DFT results

1. H-covered Mo(110) at a coverage of 1.2 H atoms/nm², starting from the clean surface, reaction 1/2 H2(g) → H(surface), lateral cell area of 0.84 nm²: r2SCAN+rVV10 (remark: this method missed its lab check) mean energy change of the reaction on going from zero to this coverage -0.80 eV
2. Si–O bond cleavage in SiH2(OH)–OSiH3 (hydrogen silsesquioxane cluster model) by HF with H3O⁺ in aqueous solution, associative reaction path, 1 M etchant as a preformed complex, 3 added explicit waters: ωB97M-V/C-PCM//B3LYP-D4 (remark: this method missed its lab check; the change with temperature is unreliable) log10 of the per-bond transition state theory rate in s⁻¹ at 80 °C with 1 M preformed etchant complex 1.7
3. a-InGaZnO (In:Ga:Zn = 5:1:3), H atom (neighbours Zn at 1.65 Å (which has 3 O), Zn at 1.65 Å (3 O); nearest O at 2.65 and 3.00 Å) at an O vacancy holding one H (charge -1; as H on metal; the missing O was bonded to 1 Ga and 2 Zn; nearest metals Zn at 2.0 Å, Zn at 2.0 Å, Ga at 2.1 Å, In at 2.6 Å and Ga at 3.3 Å): LAK on r2SCAN geometries (remark: such values missed their lab check, which had only other elements; a learned potential made the glass; metals trap two of the electrons, and in HSE06 such forms are almost never as stable as charge +1) electric quadrupole coupling constant C_Q of the ²H nucleus 0.088 MHz, EFG asymmetry parameter η 0.13
4. bare (111)-oriented copper surface, ordered monolayer of the carboxylic acid C12H25NO2 (R-COOH → RCOO* + ½ H2, R = 11-aminoundecyl), areal density 4.55 nm⁻², 1-molecule supercell: rev-vdW-DF2 (remark: this kind of calculation missed its lab check; such tilts were far too large) chain tilt angle from the surface normal 38 degrees
5. atomic N adsorbed on α-cristobalite SiO2(101) with 4.9 single silanols per nm², coverage 0.61 per nm², reacted: NH (with H from the surface, on O): rev-vdW-DF2//r2SCAN+rVV10 (remark: the same calculation in r2SCAN+rVV10 missed its lab check; other products may be lower) energy of reactive adsorption from the gas phase, negative for exothermic adsorption -2.06 eV
6. amorphous Si4O5N2, reaction Si-N + NH3 → Si-NH2 + H-N of one molecule with one Si-N bond, at one 1.71 Å bond picked as typical, with the attacked Si bonded to 4 N, and the leaving N to 3 Si at angles of 113° and 129° to the bond, in the product: r2SCAN+rVV10 (remark: a learned potential made the glass; other bonds change too; the attacked bond doesn't fully break) Si–N distance (attacked atom to leaving atom) 1.82 Å, separation between the Si under attack and the incoming molecule's N 2.04 Å, N(molecule)–H(transferred) distance 1.95 Å, distance d(N–H) between the leaving and transferred atoms 1.03 Å
7. amorphous Al2O3 surface with an OH density of 7.2 nm⁻², reaction O-H* + AlMe2(OiPr) → O-AlMe2* + iPrOH (AlMe2(OiPr) = isopropoxodimethylaluminium) at a full inhibitor layer of aniline (bound by aniline + OH* → C6H6N* + H2O; 4.5 per nm²), less one molecule per cell,, surface cell area 1.11 nm², p = 10 Pa: transition-state theory on ωB97M-V//r2SCAN+rVV10 (remark: not checked against measurements; an unconfirmed saddle; one patch of a glass that a learned potential made; the slab has a lower form; with estimated vibrations) log10 of the surface reaction rate constant relative to the adsorbed state, k in s⁻¹, T = 250 °C 5.2
8. TiO2:Sc (rutile, 2 Sc_Ti + 1 V_O in 8 f.u.), lowest arrangement found, (110) film clamped to the lattice of RuO2, space group Imm2, the ideal rutile cell's axes a ≤ b, single domain at 0 K and fixed strain: DFT-LDA (remark: the same calculation in r2SCAN+rVV10 missed its lab check; for one orientation of the dopants; r2SCAN+rVV10 missed a lab check of how strain shifts anatase's soft mode; undoped rutile TiO2 comes out much too soft) out-of-plane induced polarization at 1 MV/cm (softer sense) 1.63 μC/cm2, volumetric energy storage density (ESD) at 1 MV/cm across the film thickness in the softer bias polarity 0.81 J/cm³
9. Zr2Al2O7 with an amorphous structure, reaction Al-O + NH3 → Al-NH2 + H-O of one molecule with one Al-O bond, attack at Al with 6 O nearest neighbors, breaking a typical 1.85 Å bond to O, which has 2 Al and 1 Zr neighbors and bond angles of 111° and 114° with that bond: r2SCAN+rVV10 (remark: a learned potential made the glass; other bonds change too) ΔZPE of the pre-reaction complex (vs. free molecule + bare glass) 0.09 eV
10. gaseous RhCp(cod), name: (1,5-cyclooctadiene)(cyclopentadienyl)rhodium: ωB97M-V//ωB97X-D3(BJ) C 2p AO contribution to the ionized MO (vertical ionization) 69 %, Rh 4d AO contribution to the ionized MO (vertical ionization) 24 %, RMS radius of the vertically ionized orbital 2.2 Å
11. a-InGaZnO (In:Ga:Zn = 3:1:2), Ga atom (bonded to 5 O; 3.82 Å from the defect) at an O vacancy holding one H (charge +1; as H on metal; the missing O was bonded to 3 In and 1 Zn; nearest metals Zn at 2.0 Å, In at 2.2 Å, In at 2.5 Å, In at 2.5 Å and In at 3.6 Å): r2SCAN meta-GGA (remark: such values missed their lab check; a learned potential made the glass) ⁷¹Ga quadrupolar coupling constant C_Q -13.6 MHz, EFG asymmetry parameter η 0.19
12. cubic Y2O3 in Ia-3, oxygen–yttrium divacancy, lowest-energy structure taken separately for each charge: r2SCAN meta-GGA (remark: a doubtful electronic state; not checked against measurements) transition level ε(-3/-2) measured from the VBM 4.67 eV, pressure coefficient of the energy separation from the VBM up to the (-2/-3) level 24 meV/GPa, d[EC − ε(-2/-3)]/dP 3 meV/GPa
13. isolated neutral Ti–V atom pair, lowest-lying state found, unrestricted orbitals: scalar-relativistic Hartree-Fock (remark: unlike r2SCAN's) number of spin-up minus spin-down electrons with the atoms 1.1 Å apart 3, number of spin-up minus spin-down electrons with the atoms 1.2 Å apart 3, number of spin-up minus spin-down electrons with the atoms 1.3 Å apart 3, number of spin-up minus spin-down electrons with the atoms 1.4 Å apart 3, number of spin-up minus spin-down electrons with the atoms 1.5 Å apart 1, number of spin-up minus spin-down electrons with the atoms 1.6 Å apart 1
14. the aqueous cleavage of the Si-N bond of Si(OH)3-NHSiH3 (a cluster model of silicon nitride) by NH3, 3 further explicit waters, etchant at 1 mol/L, associative path: r2SCAN-D4/SMD//B3LYP-D4 (remark: this method missed its lab check; ωB97M-V's Si-N barriers are far below those from measured etch rates) Δ‡G at 25 °C (greatest increase from the reactants or any preceding local minimum) 82.4 kJ/mol, log10 of the Eyring rate constant per bond (s⁻¹) at 25 °C and 1 M etchant -1.7
15. Ti(CH3)2Cl2* + H* → Ti(CH3)Cl2* + CH4* on Al-terminated Al3Ti(110): RPBE//rev-vdW-DF2 (remark: this method puts whole depositions too far uphill) ΔE of reaction with adsorbates at infinite separation -0.65 eV
16. gas-phase EI fragmentation pathway C2F5CN + e⁻ → CF2CF2CN + F⁺ + 2e⁻, parent molecule: pentafluoropropionitrile: CCSD(T)//ωB97X-D3(BJ) 0 K thermochemical threshold energy 22.67 eV
17. transition state for gas-phase oxidative addition of SiH4 to PtCl2(CO)2 to give PtH(SiH3)Cl2(CO)2, on the singlet potential energy surface: ωB97X-D3(BJ) imaginary frequency magnitude 216 1/cm, sum of Hirshfeld charges on the atoms of the first reactant -0.03 e
18. gas-phase ligand exchange Ir(acac)(CO)2 + Zn(C2H5)2 → Ir(C2H5)(CO)2 + Zn(C2H5)(acac), acac: acetylacetonate: ωB97X-D3(BJ) length of the newly formed Ir–C bond in the first product 2.08 Å, Mayer bond order of the new Ir-C bond in the first product 0.79, Ir Hirshfeld charge (first product) -0.02 e, length of the newly formed Zn–O bond in the second product 1.95 Å, Mayer bond order of the second product's new zinc–oxygen bond 1.01, Hirshfeld (stockholder) charge on the second product's Zn atom 0.51 e
19. the reaction ZrCp2* → Zr(cyclo[CCHCHCHCH])(Cp)* + H* on Si-terminated ZrSi2(021) (axes c < a < b): rev-vdW-DF2 (remark: this method missed its lab check) activation energy from the adsorbed reactant 0.47 eV
20. Ni(CH2CHCH2)Cp adsorbed on Ni(111): optB88-vdW//rev-vdW-DF2 (remark: the same calculation in rev-vdW-DF2 missed its lab check) formation energy (against Ni(CH2CHCH2)Cp(g)) -1.03 eV, E_form (ref. Ni(s), CH4(g), H2(g)) 8.77 eV
21. amorphous InGaZnO4 with 6.9 OH per nm², reaction [C4H9S]* + Ru(EtCp)2 → EtCp* + [C4H9S]Ru(EtCp) (Ru(EtCp)2 = bis(ethylcyclopentadienyl)ruthenium) at a full inhibitor layer of butanethiol (bound by BuSH + OH* → C4H9S* + H2O; 5.2 per nm²), less one molecule per cell,, 1.16 nm² cell, gas at 10 Pa: transition-state theory on HSE06-D3(BJ)//r2SCAN+rVV10 (remark: not checked against measurements; a lower path may exist; from a constrained structure, not a true saddle; one patch of a glass that a learned potential made; the final products' energy is unknown; the slab has a lower form; with estimated vibrations) log10 of the site-normalized net reaction rate in s⁻¹ at 150 °C, with competing channels neglected -54.2, log10 of the site-normalized net reaction rate in s⁻¹ at 250 °C, with competing channels neglected -44.1, log10 of the site-normalized net reaction rate in s⁻¹ at 350 °C, with competing channels neglected -37.3
22. 5-atom Ru cluster on the bare α-MoO3(010) surface, lowest-energy structure found, unreacted with the surface: DFT (PBEsol) (remark: the same calculation in r2SCAN+rVV10 missed its lab check; an atom lies within the surface; may include a change of the surface itself) adatom detachment energy (one atom, final state an isolated adatom) 0.68 eV
23. atomic N adsorbed on the clean NiAl(110) surface, coverage of 1.08 × 10¹⁴ cm⁻²: r2SCAN+rVV10 (remark: this method missed its lab check; a bond of the surface opens) E_ads (negative for stable adsorption) -5.32 eV, adsorption energy referenced to half a gas-phase N2 molecule -0.53 eV
24. the gas-phase oxidative addition Pt(CH3)2(CO)2 + SiH4 → PtH(SiH3)(CH3)2(CO)2: transition-state theory with Eckart tunneling on PW6B95-D3(BJ)//ωB97X-D3(BJ) (remark: the same calculation in ωB97M-V missed its lab check on rates; may be far slower at low pressure) log₁₀ of the second-order rate constant (cm³ molecule⁻¹ s⁻¹) in the infinite-pressure limit at 100 °C -26.7, log₁₀ of the second-order rate constant (cm³ molecule⁻¹ s⁻¹) in the infinite-pressure limit at 200 °C -23.9, log₁₀ of the second-order rate constant (cm³ molecule⁻¹ s⁻¹) in the infinite-pressure limit at 300 °C -22.0, log₁₀ of the second-order rate constant (cm³ molecule⁻¹ s⁻¹) in the infinite-pressure limit at 400 °C -20.7
25. an isolated pair of neutral Rb and Sb atoms, lowest electronic state found, spin-unrestricted: scalar-relativistic r2SCAN number of spin-up minus spin-down electrons with the atoms 0.3 Å apart 4, number of spin-up minus spin-down electrons with the atoms 0.35 Å apart 4, number of spin-up minus spin-down electrons with the atoms 0.4 Å apart 2, number of spin-up minus spin-down electrons with the atoms 0.45 Å apart 4, number of spin-up minus spin-down electrons with the atoms 0.5 Å apart 4, number of spin-up minus spin-down electrons with the atoms 0.6 Å apart 4
26. surface reaction CH3I_ads → CH3_ads + I_ads on IrAl(110), Al/Ir termination: harmonic transition-state theory on RPBE//rev-vdW-DF2 log10 of the rate constant of the forward reaction in s⁻¹ at 200 °C 3.0, log10 of the rate constant of the forward reaction in s⁻¹ at 300 °C 4.8, log10 of the rate constant of the forward reaction in s⁻¹ at 400 °C 6.0, log10 kb (s⁻¹ per site, unit coverages) at 300 °C -4.1, log10 of the reactive sticking coefficient at 300 °C -8.7
27. splitting of adsorbed CH3O into adsorbed CH3 and one oxygen adatom on the silicon-terminated (10-11) plane of hexagonal MoSi2: harmonic transition-state theory on RPBE//rev-vdW-DF2 log10 of the rate constant of the forward reaction in s⁻¹ at 200 °C -3.9, log10 of the rate constant of the forward reaction in s⁻¹ at 300 °C -0.9, log10 of the rate constant of the forward reaction in s⁻¹ at 400 °C 1.3, log10 kb (s⁻¹ per site, unit coverages) at 300 °C -10.2
28. substitutional Hf at a lattice site 0.7 Å below the stepped Ir(211) surface: BEEF-vdW on rescaled rev-vdW-DF2 geometries (remark: the same calculation in rev-vdW-DF2 missed its lab check on pure metals) substitution energy E_sub (Hf on the Ir site, elemental solid reference states) -2.88 eV, ΔE_seg (this site minus the equivalent site at 4.6 Å depth) -0.65 eV
29. amorphous HfO2 surface with an OH density of 6.7 nm⁻², reaction [C6H6N]* + HfI4 → I* + [C6H6N]HfI3 at a full inhibitor layer of aniline (bound by aniline + OH* → C6H6N* + H2O; 4.2 per nm²), less one molecule per cell,, surface cell area 1.19 nm², p = 10 Pa: transition-state theory on rev-vdW-DF2//r2SCAN+rVV10 (remark: not checked against measurements; from a constrained structure, not a true saddle; one patch of a glass that a learned potential made; the constraint may raise the top; with estimated vibrations) Ea(from adsorbed state, 250 °C) in the Arrhenius rate law 0.88 eV, log10 of the surface reaction rate constant relative to the adsorbed state, k in s⁻¹, T = 250 °C 3.8, log10 of the reaction probability at 250 °C -9.8
30. N-doped amorphous Ga-Zn-O (one N_O, Ga:Zn = 1:2), O site with Ga–O = 1.89 Å and Zn–O = 1.96, 2.01, 2.02 Å before defect formation: HSE06 (relaxed in HSE06) (remark: a learned potential made the glass; not checked against measurements, and a related check on crystals missed; one site in one model) effective electron correlation energy (U) -0.23 eV
31. the reaction CH2CHCO* → CHCHCO* + H* on Rh(111): r2SCAN+rVV10//rev-vdW-DF2 (remark: not checked against measurements; the slab's lower magnetic state isn't used) ΔE of reaction with adsorbates at infinite separation -0.14 eV
32. amorphous Ta2O5 surface with an OH density of 4.7 nm⁻², inhibitor layer of aniline (bound by aniline + OH* → C6H6N* + H2O), lateral cell area: 1.27 nm²: r2SCAN+rVV10 (remark: this method missed its lab check on layers' densities and losses; one patch of a glass that a learned potential made; the slab has a lower form) reaction energy per added molecule from 0 to 0.8 per nm² 0.07 eV, reaction energy per added molecule from 0.8 to 1.6 per nm² 0.09 eV, reaction energy per added molecule from 1.6 to 2.4 per nm² 0.08 eV, reaction energy per added molecule from 2.4 to 3.1 per nm² 0.15 eV